Crystal & Symmetry & Case & Method & Remark & Result \\
\hline
sapphire (Al$_{2}$O$_{3}$) & - & Ga on the Al site (GaAl), neutral defects at 1e20 cm⁻³ & r2SCAN + T-matrix and Boltzmann transport & this method missed its lab check & average phonon-defect scattering rate at 2 THz 0.23 ns⁻¹; average phonon-defect scattering rate at 3 THz 1.6 ns⁻¹; average phonon-defect scattering rate at 4 THz 8.9 ns⁻¹; average phonon-defect scattering rate at 6 THz 170 ns⁻¹; average phonon-defect scattering rate at 8 THz 87 ns⁻¹; average phonon-defect scattering rate at 12 THz 50 ns⁻¹ \\
3C-SiC & F$\bar{4}$3m & As on the C site (AsC), +1 charge state, 1 × 10²⁰ defects per cm³, excluding phonon scattering by free carriers & PBEsol (partly with r2SCAN force constants) + T-matrix and Boltzmann transport & the same calculation in r2SCAN missed its lab check on dopants that give free carriers; the defect's scattering is probably a little low & average phonon-defect scattering rate at 2 THz 0.56 ns⁻¹; average phonon-defect scattering rate at 3 THz 4.8 ns⁻¹; average phonon-defect scattering rate at 4 THz 44 ns⁻¹; average phonon-defect scattering rate at 6 THz 180 ns⁻¹; average phonon-defect scattering rate at 8 THz 110 ns⁻¹; average phonon-defect scattering rate at 12 THz 84 ns⁻¹ \\
β-Ga$_{2}$O$_{3}$ & C2/m & Mg on the Ga site (MgGa), octahedrally coordinated Ga site, q = -1, defect density 1e20 cm⁻³, without phonon-carrier scattering & r2SCAN + T-matrix and Boltzmann transport & this method missed its lab check on dopants that give free carriers; the defect's scattering is probably a little low & average phonon-defect scattering rate at 1.5 THz 0.27 ns⁻¹; average phonon-defect scattering rate at 2 THz 0.99 ns⁻¹; average phonon-defect scattering rate at 3 THz 3.8 ns⁻¹; average phonon-defect scattering rate at 4 THz 19 ns⁻¹; average phonon-defect scattering rate at 6 THz 60 ns⁻¹ \\
zinc-blende GeSi & - & Pt on the Si site (PtSi), ordered structure, neutral charge state, defect concentration 1×10²⁰ cm⁻³ & r2SCAN + T-matrix and Boltzmann transport & this method missed its lab check; rough, as its electronic state depends on the k-points; the real, disordered material conducts heat much less well; rough, as an atom is too loosely held to be harmonic & average phonon-defect scattering rate at 0.5 THz 400 ns⁻¹; average phonon-defect scattering rate at 1 THz 35 ns⁻¹; average phonon-defect scattering rate at 1.5 THz 43 ns⁻¹; average phonon-defect scattering rate at 2 THz 260 ns⁻¹; average phonon-defect scattering rate at 3 THz 100 ns⁻¹; average phonon-defect scattering rate at 4 THz 98 ns⁻¹ \\
bixbyite In$_{2}$O$_{3}$ & Ia$\bar{3}$ & Be on the In site (BeIn), In site with C2 symmetry, -1 charge state, Be off-center, free-carrier scattering neglected, defect concentration 1×10²⁰ cm⁻³ & HSE06 (partly with r2SCAN force constants) + T-matrix and Boltzmann transport & the same calculation in r2SCAN missed its lab check on dopants that give free carriers; the defect's scattering is probably a little low & average phonon-defect scattering rate at 0.5 THz 0.052 ns⁻¹; average phonon-defect scattering rate at 1 THz 0.78 ns⁻¹; average phonon-defect scattering rate at 1.5 THz 3.9 ns⁻¹; average phonon-defect scattering rate at 2 THz 13 ns⁻¹; average phonon-defect scattering rate at 3 THz 68 ns⁻¹; average phonon-defect scattering rate at 4 THz 97 ns⁻¹ \\
Mg1 O1 & - & P on the O site (PO), -1 charge state, 1 × 10²⁰ defects per cm³, excluding phonon scattering by free carriers & r2SCAN + T-matrix and Boltzmann transport & this method missed its lab check on dopants that give free carriers; the defect's scattering is probably a little low & average phonon-defect scattering rate at 2 THz 0.28 ns⁻¹; average phonon-defect scattering rate at 3 THz 2.0 ns⁻¹; average phonon-defect scattering rate at 4 THz 10 ns⁻¹; average phonon-defect scattering rate at 6 THz 320 ns⁻¹; average phonon-defect scattering rate at 8 THz 190 ns⁻¹; average phonon-defect scattering rate at 12 THz 260 ns⁻¹ \\
wurtzite AlN & P63mc & interstitial Si, charge +2, no free-carrier scattering, 1e20 defects/cm³ & r2SCAN + T-matrix and Boltzmann transport & this method missed its lab check on dopants that give free carriers; the defect's scattering is probably a little low; rough, as a distortion around the defect is nearly unstable & average phonon-defect scattering rate at 2 THz 200 ns⁻¹; average phonon-defect scattering rate at 3 THz 14 ns⁻¹; average phonon-defect scattering rate at 4 THz 31 ns⁻¹; average phonon-defect scattering rate at 6 THz 140 ns⁻¹; average phonon-defect scattering rate at 8 THz 190 ns⁻¹; average phonon-defect scattering rate at 12 THz 230 ns⁻¹ \\
wurtzite GaN & P63mc & Se on N's site, charge +1, no free-carrier scattering, 1e20 defects/cm³ & PBEsol (partly with r2SCAN force constants) + T-matrix and Boltzmann transport & the same calculation in r2SCAN missed its lab check on dopants that give free carriers; the defect's scattering is probably a little low & average phonon-defect scattering rate at 1 THz 0.086 ns⁻¹; average phonon-defect scattering rate at 1.5 THz 0.59 ns⁻¹; average phonon-defect scattering rate at 2 THz 3.1 ns⁻¹; average phonon-defect scattering rate at 3 THz 130 ns⁻¹; average phonon-defect scattering rate at 4 THz 63 ns⁻¹; average phonon-defect scattering rate at 6 THz 53 ns⁻¹ \\
zinc-blende InAs & F-43m & S on As's site, charge +1, no free-carrier scattering, 1e20 defects/cm³ & PBEsol (partly with r2SCAN force constants) + T-matrix and Boltzmann transport & the same calculation in r2SCAN missed its lab check on dopants that give free carriers; the defect's scattering is probably a little low; the host's gap nearly or wholly closes in this functional & average phonon-defect scattering rate at 0.5 THz 0.015 ns⁻¹; average phonon-defect scattering rate at 1 THz 0.78 ns⁻¹; average phonon-defect scattering rate at 1.5 THz 24 ns⁻¹; average phonon-defect scattering rate at 2 THz 18 ns⁻¹ \\
Ga1 In1 O4 Zn1 & R3m & Sn on the Ga site (SnGa), ordered host, 1×10²⁰ defects per cm³ in charge state +1, excluding free-carrier scattering & PBEsol (partly with r2SCAN force constants) + T-matrix and Boltzmann transport & the same calculation in r2SCAN missed its lab check on dopants that give free carriers; the defect's scattering is probably a little low; the real, disordered material conducts heat much less well & average phonon-defect scattering rate at 0.5 THz 0.0066 ns⁻¹; average phonon-defect scattering rate at 1 THz 0.11 ns⁻¹; average phonon-defect scattering rate at 1.5 THz 0.71 ns⁻¹; average phonon-defect scattering rate at 2 THz 2.7 ns⁻¹; average phonon-defect scattering rate at 3 THz 23 ns⁻¹; average phonon-defect scattering rate at 4 THz 38 ns⁻¹ \\
O1 Zn1 & - & P on the O site (PO), 1 × 10²⁰ cm⁻³ neutral defects, each with 1 unpaired spin & r2SCAN + T-matrix and Boltzmann transport & this method missed its lab check; leaves out scattering by the defect's spin or reorientation; the change in the bonds probably reaches beyond the atoms calculated; the longest shear waves are probably too slow & average phonon-defect scattering rate at 0.5 THz 0.30 ns⁻¹; average phonon-defect scattering rate at 1 THz 3.9 ns⁻¹ \\
monoclinic HfO2 & P21/c & Mo on Hf's site, charge +2, no free-carrier scattering, 1e20 defects/cm³ & HSE06 (partly with r2SCAN force constants) + T-matrix and Boltzmann transport & the same calculation in r2SCAN missed its lab check on dopants that give free carriers; the defect's scattering is probably a little low; the host's anharmonic force constants fit less well than usual & average phonon-defect scattering rate at 1.5 THz 1.8 ns⁻¹; average phonon-defect scattering rate at 2 THz 6.5 ns⁻¹; average phonon-defect scattering rate at 3 THz 39 ns⁻¹; average phonon-defect scattering rate at 4 THz 58 ns⁻¹; average phonon-defect scattering rate at 6 THz 77 ns⁻¹; average phonon-defect scattering rate at 8 THz 120 ns⁻¹ \\